- CuP2Se in Pbca, orthorhombic: r2SCAN+rVV10 m*h,∥c 0.48 mₑ, hole mass along the a-axis 0.80 mₑ, hole mass along the b-axis 2.4 mₑ
- Ta2LaO6 in C2/m, monoclinic: r2SCAN volume per atom 14.2 Å³ per atom